According to rev-vdW-DF2//r²SCAN+rVV10, the etch step *RuCl + *Cl → RuCl2(g) (the Ru is an adatom, and takes Cl from the terrace) on Ru(0001) with 4.0×10¹⁴ Cl/cm² on its terrace (A = 1.01 nm² per surface cell) (remark: not checked against measurements; the open-shell product is less sure) has a ΔE_rxn (to separated products) of 5.10 eV and a product desorption energy from the most stable adsorption geometry found of 5.25 eV.
At the RPBE//rev-vdW-DF2 level, the surface reaction CCHO_ads → CCO_ads + H_ads on single-crystal Mo(111) (remark: not checked against measurements) shows a reaction energy at infinite separation of the adsorbed species of -0.29 eV.